Calculated properties

With r2SCAN+rVV10, we obtain for a neutral P atom on C's site in H-covered diamond(001)-2×1 (1.01 nm² surface cell) (remark: a carrier lies partly on the slab's underside; its electronic state is in doubt) a Bader charge of the P atom (in the third atomic layer (between the dimer rows)) of 3.08 e, a Bader charge of the P atom (in the third atomic layer (under a dimer row)) of 3.20 e, a Bader charge of the P atom (in the fourth atomic layer (between the dimer rows)) of 3.11 e, a Bader charge of the P atom (in the fourth atomic layer (under a dimer row)) of 3.28 e, a Bader charge of the P atom (in the sixth atomic layer) of 3.22 e and a Bader charge of the P atom (in the ninth atomic layer) of 3.22 e.
Calculations on a P atom occupying an Al lattice site (PAl) in monoclinic ordered Ga0.125Al0.875N (No. 8) (ordered alloy, Wyckoff position 4b, coordinated by 4 N at an average distance of 1.89 Å) with r2SCAN meta-GGA yield a Q_Bader(P), q = +2 of 3.49 e, a Q_Bader(P), q = 0 of 1.94 e and a Q_Bader(P), q = -2 of 0.46 e.
Calculations on a P atom occupying a Sc lattice site (PSc) in bixbyite scandium sesquioxide (lattice site of multiplicity 8 and Wyckoff letter a, bonded to 6 O, bond lengths averaging 2.12 Å) with r2SCAN meta-GGA yield a Q_Bader(P), q = +2 of 3.67 e and a Q_Bader(P), q = 0 of 2.27 e.
With r2SCAN meta-GGA, we obtain for P in an interstitial position (P_i) in cubic diamond (carbon) (remark: the guest may have taken a host atom's site; this charge state isn't settled) a Q_Bader(P), q = +2 of 3.28 e.
With r2SCAN+rVV10, we obtain for the reaction P (adatom) + As (top layer) → P (top layer) + As (adatom) (incorporation of an adatom) on unpassivated clean AlAs(110) surface (1.36 nm² surface cell) a Bader charge of the P atom (as an adatom) of -0.92 e and a Bader charge of the P atom (in the top layer) of -1.59 e.
Calculations on P on Cu's site in Cu2O (Pn-3m) with r2SCAN meta-GGA yield a Q_Bader(P), q = +2 of 1.57 e, a Q_Bader(P), q = +1 of 1.39 e, a Q_Bader(P), q = -1 of 0.69 e and a Q_Bader(P), q = -2 of 0.64 e.
Calculations on P in an interstitial position (P_i) in sinoite (disilicon dinitride oxide) with r2SCAN meta-GGA yield a Q_Bader(P), q = +3 of 1.93 e, a Q_Bader(P), q = +2 of 1.25 e, a Q_Bader(P), q = +1 of 0.48 e, a Q_Bader(P), q = 0 of -0.09 e, a Q_Bader(P), q = -1 of -0.44 e and a Q_Bader(P), q = -3 of -1.92 e.
With r2SCAN meta-GGA, we obtain for P in an interstitial position (P_i) in zinc-blende aluminium arsenide (No. 216) (remark: the guest may have taken a host atom's site) a Q_Bader(P), q = +1 of -1.59 e.
With r2SCAN+rVV10, we obtain for P in an interstitial position (P_i) in 2H-molybdenum(IV) selenide a Q_Bader(P), q = -1 of -0.23 e.
With r2SCAN meta-GGA, we obtain for a P atom occupying an O lattice site (PO) in rhombohedral IGZO (No. 160) (lattice site of multiplicity 3 and Wyckoff letter a, bonded to 3 Ga, bond lengths averaging 1.91 Å) a Q_Bader(P), q = +5 of 2.66 e, a Q_Bader(P), q = +3 of 2.65 e, a Q_Bader(P), q = +1 of 0.12 e and a Q_Bader(P), q = -1 of -1.06 e.
With r2SCAN meta-GGA, we obtain for a P atom occupying a Ga lattice site (PGa) in α-gallium sesquioxide (No. 167) (remark: this charge state isn't settled) a Q_Bader(P), q = +2 of 3.68 e and a Q_Bader(P), q = 0 of 2.26 e.
With r2SCAN meta-GGA, we obtain for a P atom occupying an As lattice site (PAs) in zinc-blende gallium monoarsenide a Q_Bader(P), q = 0 of -0.90 e.